According to r2SCAN, an In atom (with a share of the trapped electrons; neighbours O at 2.12, 2.15, 2.26 and 2.29 Å; nearest metal Zn at 2.99 Å; 2.86 Å from the defect) at interstitial H (charge -1; as a hydroxyl; nearest metals Zn at 2.6 Å, Zn at 2.7 Å, In at 2.7 Å, In at 2.9 Å and Zn at 3.4 Å) in a-InGaZnO<sub>4</sub> (remark: a learned potential made the glass; it may ionize in a larger cell; metals trap two of the electrons, and in HSE06 such forms are almost never as stable as charge +1) has an increase in s-electron count within the atomic sphere relative to the same atom without the defect of 0.13.